[DFT-PBEsol] Nb2Tc2C3 (C2/m): magnetic moment = 0.00 μB per atom
[r2SCAN+rVV10] In₃GaSb₄ (No. 215): magnetic moment = 0.00 μB per atom
[DFT-r2SCAN] CuAu₃H (No. 129): magnetic moment = 0.00 μB per atom
[DFT-r2SCAN] V2SiO5 (P-1) (remark: the magnetic order is undecided): magnetic moment = 0.00 μB per atom
[DFT-r2SCAN] Mg3BiN (Pm-3m): magnetic moment = 0.00 μB per atom
[DFT-r2SCAN] Sc₂ON (No. 123): magnetic moment = 0.00 μB per atom
[DFT-r2SCAN] TaWCuAl5 (Pmm2): magnetic moment = 0.00 μB per atom
[r2SCAN+U] Nd₂WO₆ (No. 13) (remark: 4f moments left out): magnetic moment = 0.00 μB per atom
[r2SCAN+D4] ScTeI (Pmmn): magnetic moment = 0.00 μB per atom
[DFT-r2SCAN] Al2SnO5 (P2/m): magnetic moment = 0.00 μB per atom
[DFT-r2SCAN] NiPt2Se3 (P42/mbc): magnetic moment = 0.00 μB per atom
[DFT-r2SCAN] K₂MgGeO₄ (No. 29): magnetic moment = 0.00 μB per atom